Simulation summary

1. O-vacancy defect near the interface of an amorphous HfO$_{2}$ film on amorphous SiO$_{2}$ (model #2), 5.3 Å into the amorphous SiO2 from interface 1, total charge 0, reaction: Si-Si + H2 → Si-H + H-Si: r²SCAN (remark: one path at one site in one model; not checked against measurements) energy of the reaction-path starting point relative to the neutral site and H$_{2}$ at infinite separation 0.05 eV, apparent activation energy relative to the separated neutral site and gas-phase H$_{2}$ 1.85 eV, ΔE$_{FS}$ vs. neutral site + H$_{2}$(g) -1.12 eV
2. thermal ALD of Mo on Mo(110) from MoCp2Cl2, then O2, then NH3, doses: 10 Pa for 2 s then 100 Pa for 10 s then 100 Pa for 10 s, with 5 s purges: a mean-field microkinetic model on r²SCAN+rVV10//rev-vdW-DF2 (worse than guessing on published processes) (remark: this model missed its lab check; the precursor already loosens a ligand as it lands; the model has no sink for the precursor's carbon, so any that stays limits growth; saturation is unsure, as dense layers rebuild the surface; no growth of Mo, with solid C favoured; that may be false, as this functional puts deposition too far uphill) net Mo GPC at 100 °C 0.00 atoms/nm², net Mo GPC at 200 °C 0.00 atoms/nm²